Simulation summary

clean Ru(0001) surface versus an a-SiO<sub>2</sub> surface with 4.1 OH groups per nm², initial uptake of tricarbonyl(trimethylenemethane)ruthenium after the inhibitor 3-hexyne (100 Pa; a full layer wherever it stays), precursor at 10 Pa / transition-state theory on rev-vdW-DF2//r2SCAN+rVV10 (no better than guessing on published processes) (remark: this method missed its lab check on sticking probabilities; first steps on ideal surfaces, not a film's selectivity; one patch of a glass that a learned potential made; the limits are for a further step that takes 1 s or no time; the reference surface relaxed to a lower form; the slab has a lower form; this approach missed its lab check on selectivity; uptake on Ru(0001) is rough) / lower limit of log10 of the uptake-rate ratio Ru(0001)/SiO<sub>2</sub> at 250 °C -13.4 / lower limit of log10 of the uptake-rate ratio Ru(0001)/SiO<sub>2</sub> at 350 °C -11.2 / upper limit of the common logarithm of the uptake rate on Ru(0001) divided by that on SiO<sub>2</sub>, 250 °C -11.0 / upper limit of the common logarithm of the uptake rate on Ru(0001) divided by that on SiO<sub>2</sub>, 350 °C -7.1